an O vacancy near the interface of SiO2 on the polar faces of 4H-SiC (model 3), 0.6 Å into the amorphous SiO2 from interface 2, the C face, (000-1), of 4H-SiC against SiO2, total charge 0, reaction: Si-C + HF → Si-F + H-C; DFT-r2SCAN (remark: one path at one site in one model; may include a change elsewhere in the stack; not checked against measurements); initial-state energy relative to the isolated neutral site and gas-phase HF -0.12 eV; E_TS − E(site⁰) − E(HF, gas) 2.38 eV; energy of the final state with respect to the neutral site plus free HF -0.96 eV
non-defective Ga–O bond near the interface of amorphous SiO2 on the β-Ga2O3(-201) surface, 0.0 Å into the β-Ga2O3 from interface 1, total charge 0, reaction: Ga-O + HF → Ga-F + H-O; DFT-HSE06 (remark: one path at one site in one model; may include a change elsewhere in the stack; not checked against measurements); initial-state energy relative to the isolated neutral site and gas-phase HF 0.24 eV; energy of the final state with respect to the neutral site plus free HF 0.41 eV